Calculations on La4SbTe3 (I4/mmm, No. 139) with r2SCAN+rVV10 yield a R at λ = 450 nm of 25 %, a R at λ = 550 nm of 21 %, a R at λ = 633 nm of 22 % and a R at λ = 650 nm of 21 %.
Calculations on Mg4RuIrSi2 (P-6m2, No. 187) with DFT (r2SCAN) yield a R at λ = 450 nm of 51 %, a R at λ = 550 nm of 49 %, a R at λ = 633 nm of 47 % and a R at λ = 650 nm of 50 %.
With DFT (r2SCAN), we obtain for CaCo2Zn (R3m) a R at λ = 450 nm of 51 %, a R at λ = 550 nm of 51 %, a R at λ = 633 nm of 47 % and a R at λ = 650 nm of 47 %.
With DFT (r2SCAN), we obtain for MgAg5 (P-62m) a R at λ = 450 nm of 88 %, a R at λ = 550 nm of 91 %, a R at λ = 633 nm of 91 % and a R at λ = 650 nm of 91 %.
With DFT (r2SCAN), we obtain for Mg13Ga16 (I-43m, No. 217) a R at λ = 450 nm of 83 %, a R at λ = 550 nm of 82 %, a R at λ = 633 nm of 82 % and a R at λ = 650 nm of 82 %.
With DFT (r2SCAN), we obtain for Nb2O3F3 (R-3m, No. 166) a R at λ = 450 nm of 7 %, a R at λ = 550 nm of 1 %, a R at λ = 633 nm of 13 % and a R at λ = 650 nm of 27 %.
Calculations on ErPd2Si (Pnma, No. 62) with DFT (r2SCAN) yield a R at λ = 450 nm of 48 %, a R at λ = 550 nm of 52 %, a R at λ = 633 nm of 53 % and a R at λ = 650 nm of 52 %.
Calculations on ZrCoIn (P-62m, No. 189) with DFT (r2SCAN) yield a R at λ = 450 nm of 53 %, a R at λ = 550 nm of 56 %, a R at λ = 633 nm of 55 % and a R at λ = 650 nm of 55 %.
Calculations on CePtAl (Pnma, No. 62) with DFT (r2SCAN) yield a R at λ = 450 nm of 50 %, a R at λ = 550 nm of 52 %, a R at λ = 633 nm of 55 % and a R at λ = 650 nm of 55 %.
Calculations on Y2MgBi (P4/mmm, No. 123) with r2SCAN+rVV10 yield a R at λ = 450 nm of 53 %, a R at λ = 550 nm of 51 %, a R at λ = 633 nm of 50 % and a R at λ = 650 nm of 51 %.
Calculations on YMg2CuAu4 (R-3m, No. 166) with DFT (r2SCAN) yield a R at λ = 450 nm of 55 %, a R at λ = 550 nm of 61 %, a R at λ = 633 nm of 74 % and a R at λ = 650 nm of 75 %.
Calculations on HfZrPdAg (P4mm, No. 99) with DFT (r2SCAN) yield a R at λ = 450 nm of 53 %, a R at λ = 550 nm of 49 %, a R at λ = 633 nm of 52 % and a R at λ = 650 nm of 54 %.
With DFT (r2SCAN), we obtain for CaAu4Al (Cmcm, No. 63) a R at λ = 450 nm of 73 %, a R at λ = 550 nm of 78 %, a R at λ = 633 nm of 79 % and a R at λ = 650 nm of 80 %.
Calculations on InGa3Sn3 (R-3) with DFT (r2SCAN) yield a R at λ = 450 nm of 82 %, a R at λ = 550 nm of 83 %, a R at λ = 633 nm of 83 % and a R at λ = 650 nm of 83 %.
Calculations on Pd5Ga3 (Cmmm, No. 65) with DFT (r2SCAN) yield a R at λ = 450 nm of 56 %, a R at λ = 550 nm of 58 %, a R at λ = 633 nm of 57 % and a R at λ = 650 nm of 57 %.
Calculations on In5Ge (Cmmm, No. 65) with DFT (r2SCAN) yield a R at λ = 450 nm of 87 %, a R at λ = 550 nm of 87 %, a R at λ = 633 nm of 87 % and a R at λ = 650 nm of 87 %.
Calculations on Fe2AuAl (P4mm) with DFT (r2SCAN) yield a R at λ = 450 nm of 51 %, a R at λ = 550 nm of 54 %, a R at λ = 633 nm of 53 % and a R at λ = 650 nm of 52 %.
Calculations on Hf2Zr6Pd3Ag (P4/mmm) with DFT (r2SCAN) yield a R at λ = 450 nm of 58 %, a R at λ = 550 nm of 60 %, a R at λ = 633 nm of 63 % and a R at λ = 650 nm of 63 %.
Calculations on Ta4W3Rh (Pmmm, No. 47) with DFT (r2SCAN) yield a R at λ = 450 nm of 53 %, a R at λ = 550 nm of 60 %, a R at λ = 633 nm of 64 % and a R at λ = 650 nm of 65 %.
With DFT (r2SCAN), we obtain for Ag3Zn (Pmmn, No. 59) a R at λ = 450 nm of 80 %, a R at λ = 550 nm of 93 %, a R at λ = 633 nm of 93 % and a R at λ = 650 nm of 93 %.
Calculations on PdPt2Ge4 (C2/m, No. 12) with DFT (r2SCAN) yield a R at λ = 450 nm of 50 %, a R at λ = 550 nm of 58 %, a R at λ = 633 nm of 59 % and a R at λ = 650 nm of 59 %.
With DFT (r2SCAN), we obtain for Zr3PdO (Cmcm) a R at λ = 450 nm of 54 %, a R at λ = 550 nm of 58 %, a R at λ = 633 nm of 58 % and a R at λ = 650 nm of 58 %.
Calculations on Ag2In4Ga (C2/m, No. 12) with DFT (r2SCAN) yield a R at λ = 450 nm of 80 %, a R at λ = 550 nm of 82 %, a R at λ = 633 nm of 82 % and a R at λ = 650 nm of 82 %.
With DFT (r2SCAN), we obtain for SrNi4Ge4 (I4/m) a R at λ = 450 nm of 50 %, a R at λ = 550 nm of 57 %, a R at λ = 633 nm of 59 % and a R at λ = 650 nm of 59 %.
Calculations on Dy4NiGa12 (Im-3m) with DFT (r2SCAN) yield a R at λ = 450 nm of 65 %, a R at λ = 550 nm of 65 %, a R at λ = 633 nm of 64 % and a R at λ = 650 nm of 63 %.
With r2SCAN+rVV10, we obtain for CaYRh (I4mm) a R at λ = 450 nm of 41 %, a R at λ = 550 nm of 49 %, a R at λ = 633 nm of 58 % and a R at λ = 650 nm of 59 %.
With DFT (r2SCAN), we obtain for ordered Sc2ZnIn0.5Ga0.5 (R-3m, No. 166) a R at λ = 450 nm of 50 %, a R at λ = 550 nm of 53 %, a R at λ = 633 nm of 56 % and a R at λ = 650 nm of 56 %.
Calculations on ordered BaAu2Sn0.5Ge1.5 (P-4m2, No. 115) with DFT (r2SCAN) yield a R at λ = 450 nm of 48 %, a R at λ = 550 nm of 47 %, a R at λ = 633 nm of 50 % and a R at λ = 650 nm of 53 %.
With DFT (r2SCAN), we obtain for GdHg3 (P63/mmc, No. 194) a R at λ = 450 nm of 57 %, a R at λ = 550 nm of 62 %, a R at λ = 633 nm of 64 % and a R at λ = 650 nm of 66 %.
Calculations on Rh6CuIn5 (Cmmm, No. 65) with DFT (r2SCAN) yield a R at λ = 450 nm of 48 %, a R at λ = 550 nm of 54 %, a R at λ = 633 nm of 55 % and a R at λ = 650 nm of 55 %.
Calculations on ZrGaSb (Fdd2, No. 43) with DFT (r2SCAN) yield a R at λ = 450 nm of 51 %, a R at λ = 550 nm of 52 %, a R at λ = 633 nm of 54 % and a R at λ = 650 nm of 54 %.
With DFT (r2SCAN), we obtain for La6RhIr2Au (R3, No. 146) a R at λ = 450 nm of 44 %, a R at λ = 550 nm of 43 %, a R at λ = 633 nm of 46 % and a R at λ = 650 nm of 47 %.